Simulation summary

At the r2SCAN with semicore states level, a Ga atom (bonded to 4 O at 1.83 to 1.88 Å) in InGaZnO₄ (amorphous, quench rate = 3 K/ps) (defect-free, melt-quenched sample 3) (remark: such values missed their lab check; a learned potential made the glass) shows a C_Q(⁷¹Ga) of 18.0 MHz.